When ZrTiOSe in P-6m2 is calculated with HSE06 (remark: doubtful: it includes the strain energy of another functional's geometry), the formation energy per atom is -1.7 eV atom⁻¹.

We ran N12 on SrTaO3 in P4/mbm, No. 127 and found that its formation energy per atom is -2.8 eV atom⁻¹.

We ran SCAN on BaSrBiSbO6 in R3, No. 146 and found that its formation energy per atom is -2.3 eV atom⁻¹.

When LiFeCl4 in I-4, No. 82 is calculated with PBEsol, the formation energy per atom is -1.1 eV atom⁻¹.

We ran HSE06 on HfAuGa in P-6m2, No. 187 (remark: doubtful: it relaxed to a cell whose proportions differ from the given one's by over 8%) and found that its formation energy per atom is -0.6 eV atom⁻¹.

We ran SCAN+rVV10 on BaGa2Si2 in P-3m1, No. 164 (remark: doubtful: it includes the strain energy of another functional's geometry) and found that its formation energy per atom is -0.2 eV atom⁻¹.

We ran r²SCAN+D3(BJ) on AuSeCl in P-1, No. 2 and found that its formation energy per atom is -0.3 eV atom⁻¹.

When SnHgTeSe in Cm, No. 8 is calculated with HSE06, the formation energy per atom is -0.2 eV atom⁻¹.

We ran HSE06 on Ba2TaNbO6 in Fm-3m (remark: doubtful: it includes the strain energy of another functional's geometry) and found that its formation energy per atom is -3.0 eV atom⁻¹.

We ran MS-B86bl on LaYCu2 in Fm-3m, No. 225 (remark: doubtful: it includes the strain energy of another functional's geometry) and found that its formation energy per atom is -0.2 eV atom⁻¹.

We ran r²SCAN+rVV10 on WCu in P4/mmm and found that its formation energy per atom is 0.4 eV atom⁻¹.

We ran rMS-RPBEl on V2CuSi in P4/mmm, No. 123 and found that its formation energy per atom is -0.3 eV atom⁻¹.

We ran optB88-vdW on Na8SeS3 in Pm-3m, No. 221 (remark: doubtful: it includes the strain energy of another functional's geometry) and found that its formation energy per atom is -1.2 eV atom⁻¹.

We ran WC on W3Zn in Pm-3n, No. 223 and found that its formation energy per atom is 0.2 eV atom⁻¹.

When Nb4B2SnO in P-6m2 is calculated with r2SCAN, the formation energy per atom is -0.9 eV atom⁻¹.

When SrCaPtAl in R3m is calculated with AM05, the formation energy per atom is -0.6 eV atom⁻¹.

When Ti2BTe in R-3m is calculated with SOGGA, the formation energy per atom is -0.6 eV atom⁻¹.

When LuCo2BGe in I4mm is calculated with MACE-MPA-0 (machine-learned potential), the formation energy per atom is -0.5 eV atom⁻¹.

We ran r2SCAN on Sr2BrCl3 in P-4m2, No. 115 and found that its formation energy per atom is -2.7 eV atom⁻¹.

When Li4Sr3SnGeN6 in Cm, No. 8 is calculated with r²SCAN+rVV10 (remark: doubtful: it includes the strain energy of another functional's geometry), the formation energy per atom is -0.7 eV atom⁻¹.

We ran PBEsol on SrSc2O4 in Ama2 and found that its formation energy per atom is -3.2 eV atom⁻¹.

When YSc2In3N6 in P3m1, No. 156 is calculated with r2SCAN, the formation energy per atom is -1.0 eV atom⁻¹.

When Ca2AgZn in P4/mmm, No. 123 is calculated with optB88-vdW, the formation energy per atom is -0.3 eV atom⁻¹.

When Sc2PbSnO6 in R3, No. 146 is calculated with r2SCAN, the formation energy per atom is -2.7 eV atom⁻¹.

When NaAlS2 in P-3m1, No. 164 is calculated with PET-MAD-S 1.6 (machine-learned potential), the formation energy per atom is -1.4 eV atom⁻¹.

When Au8MnCu3 in C2/m, No. 12 is calculated with r2SCAN, the formation energy per atom is -0.1 eV atom⁻¹.

We ran rev-vdW-DF2 on Hf2MoPd in P4/mmm, No. 123 and found that its formation energy per atom is -0.5 eV atom⁻¹.

We ran optB88-vdW on Mg2Ge3 in Pnnm, No. 58 and found that its formation energy per atom is 0.0 eV atom⁻¹.

We ran PET-OMAD-S (machine-learned potential) on LaRhSi3 in I4mm, No. 107 and found that its formation energy per atom is -0.9 eV atom⁻¹.

When V3WAl2C2 in P3m1, No. 156 is calculated with AM05+SOC (remark: doubtful: it includes the strain energy of another functional's geometry), the formation energy per atom is -0.4 eV atom⁻¹.

When ZrTiC2 in P-3m1 is calculated with r2SCAN, the formation energy per atom is -0.9 eV atom⁻¹.

When In2AlGaN3Sb in Cm, No. 8 is calculated with HSE06, the formation energy per atom is -0.1 eV atom⁻¹.